Task: estimate the r2SCAN+rVV10 result for rhombohedral CsErSe2 (R-3m, no. 166).
Answer: ΔEf -2.02 eV per atom

Task: estimate the Boltzmann equation in r2SCAN result for ZrSnO4 (P2/c) (temperature: 300).
Answer: directionally averaged lattice thermal conductivity κL at 300 K from the r2SCAN phonon BTE 12.59 W/(m K), r2SCAN BTE phonon thermal conductivity κph in the direction of poorest heat conduction at 300 K 10.35 W/(m K), max-to-min anisotropy ratio of the phonon thermal conductivity at 300 K from r²SCAN BTE calculations 1.40, average relative linewidth ⟨Γ/ω⟩ at 300 K from the r2SCAN phonon Boltzmann equation 1.30 % and wave-like tunneling fraction of the lattice thermal conductivity at 300 K from the Boltzmann transport equation with r2SCAN 3.00 %